Crystal  Space group  System  Method  Remark  Result
Be3ZnO4  I-42m, no. 121  neutral Zn vacancy (V_{Zn}), 32-atom supercell at +0.5% (001) epitaxial strain  SCAN  -  net spin moment of the cell 2 μB; largest spin moment on one atom 0.426 μB
zinc-blende AlSb  -  neutral Al vacancy (V_{Al}), 32-atom supercell  LDA  doubtful  net spin moment of the cell 0.000 μB; largest spin moment on one atom 0.000 μB
BN  I-4m2, no. 119  substitutional C impurity at the N site (C_{N}), (001)-oriented, in-plane biaxial strain of -2%, 1 of 16 sites doped  rSCAN  doubtful  net spin moment of the cell 0.153 μB; largest spin moment on one atom 0.019 μB
Ge2SSe  -  Al substituting for Ge (next to 2 S and 1 Se) in a sheet, 12.5% Al  LAK  doubtful: the moment doesn't fit the electron count, so bands are partly filled on this k-mesh  net spin moment of the cell 0.778 μB; largest spin moment on one atom 0.094 μB
Cr3AlO4Cl4  -  neutral O vacancy (V_{O}) (next to 4 Cr) in a sheet, 24-atom supercell  PBE  -  net spin moment of the cell 18 μB; largest spin moment on one atom 3.104 μB
BP  I-4m2  neutral P vacancy, under +1.6% of biaxial strain in the (001) plane, 32-atom cell  r2SCAN  -  net spin moment of the cell 1 μB; largest spin moment on one atom 0.098 μB
HfSiC2  R3m, no. 160  neutral Si vacancy (V_{Si}), 28-atom supercell  PBE  doubtful  net spin moment of the cell 0.435 μB; largest spin moment on one atom 0.071 μB
LiGaS2  R3m, no. 160  substitutional Br impurity at the S site (Br_{S}) (next to 3 Ga and 1 Li), 25% Br-doped  PBE  doubtful: the moment doesn't fit the electron count, so bands are partly filled on this k-mesh  net spin moment of the cell 0.673 μB; largest spin moment on one atom 0.214 μB
SbNi2AlO6  R3, no. 146  substitutional Sn impurity at the Al site (Sn_{Al}), on 1 of 4 sublattice sites  LDA  doubtful  net spin moment of the cell 0.236 μB; largest spin moment on one atom 1.406 μB
rutile TiO2  P42/mnm  Sb substituting for Ti, 1 in 8  PBE0  doubtful  net spin moment of the cell 0.500 μB; largest spin moment on one atom 0.074 μB
Mg2ZnO3  P-3m1, no. 164  substitutional Sb impurity at the Zn site (Sb_{Zn}), on 1 of 6 sublattice sites  HSE06  doubtful  net spin moment of the cell 0.500 μB; largest spin moment on one atom 0.032 μB
defect chalcopyrite ZnGa2Te4  I-4, no. 82  neutral Ga vacancy (V_{Ga}) (site 2 of 2), 35-atom supercell  r2SCAN  -  net spin moment of the cell 1 μB; largest spin moment on one atom 0.263 μB
Ge2SiN4  I-42d, no. 122  substitutional B impurity at the Si site (B_{Si}), on 1 of 4 sublattice sites  r2SCAN  -  net spin moment of the cell 0.999 μB; largest spin moment on one atom 0.097 μB
perovskite KNiF3  Pm-3m, no. 221  substitutional Cd impurity at the Ni site (Cd_{Ni}), on 1 of 6 sublattice sites  LDA+U  -  net spin moment of the cell 2 μB; largest spin moment on one atom 1.750 μB
KI  Immm, no. 71  substitutional S impurity at the I site (S_{I}), (110)-oriented, in-plane biaxial strain of -2.25%, 1 of 16 sites doped  PBEsol  -  net spin moment of the cell 1 μB
CsAlO2  Fd-3m, no. 227  substitutional Sn impurity at the Al site (Sn_{Al}), on 1 of 8 sublattice sites  PBE  -  net spin moment of the cell 1 μB; largest spin moment on one atom 0.229 μB